First-principles data

gaseous CuH(acac), name: (acetylacetonato)hydridocopper by ωB97M-V//ωB97X-D3(BJ) → Cu 3d share of the extra electron's orbital in the relaxed anion 59 %, Cu 4s share of the extra electron's orbital in the relaxed anion 19 %, H 1s share of the extra electron's orbital in the relaxed anion 10 %, O 2p share of the extra electron's orbital in the relaxed anion 8 %, root-mean-square radius of the extra electron's orbital in the relaxed anion 1.4 Å